Calculated properties

1. magnesium oxide in Fm-3m, Se at the O position: r²SCAN with HSE06 band edges zero phonon line (electron capture at charge +1) 5.24 eV, relaxation energy (electron capture at charge +1) 0.85 eV, mean phonon energy (electron capture at charge +1) 72 meV, lower bound on the Huang Rhys factor (electron capture at charge +1) 11.8, classical barrier to nonradiative capture (electron capture at charge +1) 5.69 eV, emission width at 300 K (electron capture at charge +1) 0.62 eV
2. HZO in P-1, Cr at the Hf position, ordered phase of the alloy: DD-RSH-CAM (remark: this method missed its lab check on levels) zero phonon line (hole capture at charge -2) 4.97 eV, relaxation energy (hole capture at charge -2) 2.27 eV, mean phonon energy (hole capture at charge -2) 49 meV, lower bound on the Huang Rhys factor (hole capture at charge -2) 46.1, classical barrier to nonradiative capture (hole capture at charge -2) 0.80 eV, emission peak if radiative (hole capture at charge -2) 2.69 eV
3. 3C-silicon carbide, Ar interstitial defect: hybrid DFT (HSE06) (remark: the carriers may be the host's own; a lower state may be missing; this method missed its lab check on levels) zero phonon line (hole capture at charge +1) 1.44 eV, relaxation energy (hole capture at charge +1) 0.29 eV, mean phonon energy (hole capture at charge +1) 90 meV, lower bound on the Huang Rhys factor (hole capture at charge +1) 3.3, classical barrier to nonradiative capture (hole capture at charge +1) 1.11 eV, emission peak if radiative (hole capture at charge +1) 1.14 eV
4. ferroelectric orthorhombic zirconia, Re at the Zr position: DD-RSH-CAM zero phonon line (hole capture at charge 0) 3.25 eV, relaxation energy (hole capture at charge 0) 1.22 eV, mean phonon energy (hole capture at charge 0) 73 meV, classical barrier to nonradiative capture (hole capture at charge 0) 0.85 eV, emission peak if radiative (hole capture at charge 0) 2.03 eV, emission width at 300 K (hole capture at charge 0) 0.75 eV
5. PZT 50/50 in R3m, Ta interstitial defect: r²SCAN with HSE06 band edges (remark: a lower state may be missing; the guest may have taken a host atom's site; an unsure finite-size correction) zero phonon line (hole capture at charge +4) 2.44 eV, relaxation energy (hole capture at charge +4) 0.63 eV, mean phonon energy (hole capture at charge +4) 52 meV, lower bound on the Huang Rhys factor (hole capture at charge +4) 12.1, classical barrier to nonradiative capture (hole capture at charge +4) 1.30 eV, emission width at 300 K (hole capture at charge +4) 0.49 eV
6. InAl7N8 in Cm, Hf at the Al position, ordered-alloy cell, site 4b, N coordination number 4, mean interatomic distance to these N atoms 1.89 Å: DD-RSH-CAM (remark: a lower state may be missing; this method missed its lab check on levels) zero phonon line (hole capture at charge 0) 4.91 eV, relaxation energy (hole capture at charge 0) 0.99 eV, mean phonon energy (hole capture at charge 0) 68 meV, lower bound on the Huang Rhys factor (hole capture at charge 0) 14.5, classical barrier to nonradiative capture (hole capture at charge 0) 3.90 eV, emission peak if radiative (hole capture at charge 0) 3.92 eV
7. ScAl7N8 in Cm, Co interstitial defect, ordered phase of the alloy: DD-RSH-CAM (remark: a lower state may be missing; this method missed its lab check on levels) zero phonon line (hole capture at charge +1) 3.19 eV, relaxation energy (hole capture at charge +1) 0.71 eV, mean phonon energy (hole capture at charge +1) 92 meV, lower bound on the Huang Rhys factor (hole capture at charge +1) 7.7, classical barrier to nonradiative capture (hole capture at charge +1) 2.18 eV, emission peak if radiative (hole capture at charge +1) 2.49 eV
8. hexagonal cadmium sulfide, Cu at the Cd position: hybrid DFT (HSE06) (remark: a charge may not be stable; a lower state may be missing; this method missed its lab check on levels) zero phonon line (electron capture at charge 0) 1.20 eV, relaxation energy (electron capture at charge 0) 0.27 eV, mean phonon energy (electron capture at charge 0) 28 meV, lower bound on the Huang Rhys factor (electron capture at charge 0) 9.5, classical barrier to nonradiative capture (electron capture at charge 0) 0.81 eV, emission peak if radiative (electron capture at charge 0) 0.93 eV
9. tetragonal lead titanate, Si interstitial defect: DD-RSH-CAM (remark: a lower state may be missing; this method missed its lab check on levels) zero phonon line (hole capture at charge +3) 2.53 eV, relaxation energy (hole capture at charge +3) 1.01 eV, mean phonon energy (hole capture at charge +3) 56 meV, lower bound on the Huang Rhys factor (hole capture at charge +3) 18.2, classical barrier to nonradiative capture (hole capture at charge +3) 0.56 eV, emission peak if radiative (hole capture at charge +3) 1.51 eV
10. ceria (CeO2) in Fm-3m, Zn on Ce's site: r²SCAN with HSE06 band edges zero phonon line (electron capture at charge +1) 2.40 eV, relaxation energy (electron capture at charge +1) 0.82 eV, mean phonon energy (electron capture at charge +1) 74 meV, lower bound on the Huang Rhys factor (electron capture at charge +1) 11.0, classical barrier to nonradiative capture (electron capture at charge +1) 0.77 eV, emission width at 300 K (electron capture at charge +1) 0.61 eV
11. GeSi3 in P-4m2, Ni at the Si position, at the 1c lattice site of an ordered alloy, surrounded by 4 silicon atoms averaging 2.36 Å from the site: r²SCAN with HSE06 band edges (remark: this method missed its lab check on levels) zero phonon line (hole capture at charge -1) 0.52 eV
12. zinc-blende ZnSe, As at the Zn position: hybrid DFT (HSE06) zero phonon line (hole capture at charge 0) 1.68 eV, relaxation energy (hole capture at charge 0) 0.81 eV, mean phonon energy (hole capture at charge 0) 13 meV, lower bound on the Huang Rhys factor (hole capture at charge 0) 63.0, classical barrier to nonradiative capture (hole capture at charge 0) 0.23 eV, emission peak if radiative (hole capture at charge 0) 0.87 eV
13. 2H-WSe2 in P63/mmc, Pt on W's site: r²SCAN+rVV10 with HSE06 band edges zero phonon line (hole capture at charge -1) 0.79 eV, relaxation energy (hole capture at charge -1) 0.08 eV, emission width at 300 K (hole capture at charge -1) 0.15 eV
14. Al7BN8 in Cm, C at the N position, chemically ordered alloy, host site 2a with 1 B/3 Al coordination, d_avg = 1.83 Å: DD-RSH-CAM (remark: a charge may not be stable; this method missed its lab check on levels) zero phonon line (electron capture at charge 0) 3.80 eV, relaxation energy (electron capture at charge 0) 1.15 eV, mean phonon energy (electron capture at charge 0) 73 meV, lower bound on the Huang Rhys factor (electron capture at charge 0) 15.7, classical barrier to nonradiative capture (electron capture at charge 0) 1.53 eV, emission peak if radiative (electron capture at charge 0) 2.65 eV
15. BiSbTe3 in P2/m, Ta on Bi's site, an ordered alloy: hybrid DFT (HSE06) (remark: an unsure finite-size correction; a charge may not be stable; this method missed its lab check on levels) zero phonon line (hole capture at charge +1) 0.40 eV, relaxation energy (hole capture at charge +1) 0.11 eV, emission peak if radiative (hole capture at charge +1) 0.29 eV, emission width at 300 K (hole capture at charge +1) 0.18 eV
16. β-Ga2O3 in C2/m, vanadium (V, which isn't a vacancy) on Ga's site, on the 4i site with 6 O neighbours at a mean 2.00 Å: hybrid DFT (HSE06) (remark: this method missed its lab check on levels) zero phonon line (hole capture at charge 0) 2.37 eV, relaxation energy (hole capture at charge 0) 0.94 eV, mean phonon energy (hole capture at charge 0) 78 meV, lower bound on the Huang Rhys factor (hole capture at charge 0) 12.1, classical barrier to nonradiative capture (hole capture at charge 0) 0.54 eV, emission peak if radiative (hole capture at charge 0) 1.43 eV
17. sinoite (disilicon dinitride oxide), Co interstitial defect: r²SCAN with HSE06 band edges (remark: a lower state may be missing; a charge may not be stable) zero phonon line (hole capture at charge 0) 4.43 eV, relaxation energy (hole capture at charge 0) 2.02 eV, mean phonon energy (hole capture at charge 0) 56 meV, lower bound on the Huang Rhys factor (hole capture at charge 0) 36.3, classical barrier to nonradiative capture (hole capture at charge 0) 0.72 eV, emission width at 300 K (hole capture at charge 0) 0.89 eV
18. zinc telluride in F-43m, Sb at the Te position: DD-RSH-CAM (remark: not converged with the cell's size; a lower state may be missing; this method missed its lab check on levels) zero phonon line (electron capture at charge 0) 2.16 eV, relaxation energy (electron capture at charge 0) 0.24 eV, mean phonon energy (electron capture at charge 0) 22 meV, lower bound on the Huang Rhys factor (electron capture at charge 0) 11.1, classical barrier to nonradiative capture (electron capture at charge 0) 3.80 eV, emission peak if radiative (electron capture at charge 0) 1.91 eV
19. GaAl7N8 in Cm, Ru at the Al position, ordered-alloy cell, site 4b, N coordination number 4, mean interatomic distance to these N atoms 1.89 Å: r²SCAN with HSE06 band edges zero phonon line (hole capture at charge 0) 2.88 eV, relaxation energy (hole capture at charge 0) 0.72 eV, mean phonon energy (hole capture at charge 0) 78 meV, lower bound on the Huang Rhys factor (hole capture at charge 0) 9.2, classical barrier to nonradiative capture (hole capture at charge 0) 1.63 eV, emission width at 300 K (hole capture at charge 0) 0.58 eV
20. tetragonal barium titanate, Si at the Ba position: hybrid DFT (HSE06) (remark: the perfect host is probably unstable at 0 K) zero phonon line (hole capture at charge +1) 3.03 eV, relaxation energy (hole capture at charge +1) 1.55 eV, mean phonon energy (hole capture at charge +1) 65 meV, lower bound on the Huang Rhys factor (hole capture at charge +1) 24.0, classical barrier to nonradiative capture (hole capture at charge +1) 0.36 eV, emission peak if radiative (hole capture at charge +1) 1.49 eV
21. 2H-tungsten disulfide in P6_3/mmc, Ru interstitial defect: DD-RSH-CAM (remark: a lower state may be missing; this method missed its lab check on levels) zero phonon line (electron capture at charge +1) 1.01 eV, relaxation energy (electron capture at charge +1) 0.13 eV, mean phonon energy (electron capture at charge +1) 39 meV, lower bound on the Huang Rhys factor (electron capture at charge +1) 3.2, classical barrier to nonradiative capture (electron capture at charge +1) 1.57 eV, emission peak if radiative (electron capture at charge +1) 0.89 eV
22. monoclinic arsenic triselenide, Zn interstitial defect: r²SCAN+rVV10 with HSE06 band edges (remark: a lower state may be missing) zero phonon line (hole capture at charge 0) 1.14 eV, relaxation energy (hole capture at charge 0) 0.47 eV, mean phonon energy (hole capture at charge 0) 14 meV, lower bound on the Huang Rhys factor (hole capture at charge 0) 33.2, classical barrier to nonradiative capture (hole capture at charge 0) 0.24 eV, emission width at 300 K (hole capture at charge 0) 0.37 eV
23. ferroelectric LiNbO3 in R3c, Al on Li's site: DD-RSH-CAM zero phonon line (hole capture at charge +1) 5.17 eV, relaxation energy (hole capture at charge +1) 0.88 eV, mean phonon energy (hole capture at charge +1) 93 meV, lower bound on the Huang Rhys factor (hole capture at charge +1) 9.5, classical barrier to nonradiative capture (hole capture at charge +1) 5.19 eV, emission peak if radiative (hole capture at charge +1) 4.28 eV
24. CuAu-I GaAlAs2, Ti interstitial defect, ordered phase of the alloy: r²SCAN with HSE06 band edges (remark: a lower state may be missing) zero phonon line (electron capture at charge +2) 1.29 eV, relaxation energy (electron capture at charge +2) 0.12 eV, mean phonon energy (electron capture at charge +2) 29 meV, lower bound on the Huang Rhys factor (electron capture at charge +2) 4.1, classical barrier to nonradiative capture (electron capture at charge +2) 2.88 eV, emission width at 300 K (electron capture at charge +2) 0.19 eV
25. ferroelectric lithium tantalate, Y at the Ta position: r²SCAN with HSE06 band edges zero phonon line (electron capture at charge +2) 3.98 eV, relaxation energy (electron capture at charge +2) 3.38 eV, mean phonon energy (electron capture at charge +2) 46 meV, lower bound on the Huang Rhys factor (electron capture at charge +2) 72.7, classical barrier to nonradiative capture (electron capture at charge +2) 0.03 eV
26. anatase TiO2 in I41/amd, interstitial Co: DD-RSH-CAM (remark: a lower state may be missing; this method missed its lab check on levels) zero phonon line (hole capture at charge +2) 2.36 eV, relaxation energy (hole capture at charge +2) 1.40 eV, mean phonon energy (hole capture at charge +2) 70 meV, lower bound on the Huang Rhys factor (hole capture at charge +2) 19.9, classical barrier to nonradiative capture (hole capture at charge +2) 0.17 eV, emission peak if radiative (hole capture at charge +2) 0.96 eV
27. silicon carbodiimide nitride in Aea2, B interstitial defect: r²SCAN with HSE06 band edges (remark: a lower state may be missing) zero phonon line (electron capture at charge +1) 2.95 eV, relaxation energy (electron capture at charge +1) 1.42 eV, mean phonon energy (electron capture at charge +1) 104 meV, lower bound on the Huang Rhys factor (electron capture at charge +1) 13.6, classical barrier to nonradiative capture (electron capture at charge +1) 0.42 eV, emission width at 300 K (electron capture at charge +1) 0.92 eV
28. zincite (zinc oxide), Pd at the Zn position: DD-RSH-CAM zero phonon line (hole capture at charge 0) 2.07 eV, relaxation energy (hole capture at charge 0) 0.89 eV, mean phonon energy (hole capture at charge 0) 55 meV, lower bound on the Huang Rhys factor (hole capture at charge 0) 16.1, classical barrier to nonradiative capture (hole capture at charge 0) 0.39 eV, emission peak if radiative (hole capture at charge 0) 1.18 eV
29. rhombohedral aluminum fluoride, Ru at the Al position: r²SCAN with HSE06 band edges zero phonon line (electron capture at charge +1) 6.55 eV, relaxation energy (electron capture at charge +1) 1.33 eV, mean phonon energy (electron capture at charge +1) 86 meV, lower bound on the Huang Rhys factor (electron capture at charge +1) 15.5, classical barrier to nonradiative capture (electron capture at charge +1) 5.13 eV, emission width at 300 K (electron capture at charge +1) 0.82 eV
30. cubic BAs in F-43m, F on As's site: r²SCAN with HSE06 band edges zero phonon line (hole capture at charge -1) 1.13 eV, relaxation energy (hole capture at charge -1) 0.09 eV, mean phonon energy (hole capture at charge -1) 64 meV, lower bound on the Huang Rhys factor (hole capture at charge -1) 1.4, classical barrier to nonradiative capture (hole capture at charge -1) 3.14 eV, emission width at 300 K (hole capture at charge -1) 0.19 eV
31. zinc-blende InAs in F-43m, Fe on In's site: DD-RSH-CAM (remark: this method missed its lab check on levels) zero phonon line (hole capture at charge -1) 0.27 eV, relaxation energy (hole capture at charge -1) 0.12 eV, mean phonon energy (hole capture at charge -1) 23 meV, lower bound on the Huang Rhys factor (hole capture at charge -1) 5.2, classical barrier to nonradiative capture (hole capture at charge -1) 0.04 eV
32. alpha-silicon nitride, H at the N position, at the 2a Wyckoff position with 3 Si nearest neighbours, average distance 1.73 Å: r²SCAN with HSE06 band edges (remark: a charge may not be stable) zero phonon line (hole capture at charge -1) 4.26 eV, relaxation energy (hole capture at charge -1) 1.07 eV, mean phonon energy (hole capture at charge -1) 89 meV, lower bound on the Huang Rhys factor (hole capture at charge -1) 12.0, classical barrier to nonradiative capture (hole capture at charge -1) 2.39 eV, emission width at 300 K (hole capture at charge -1) 0.75 eV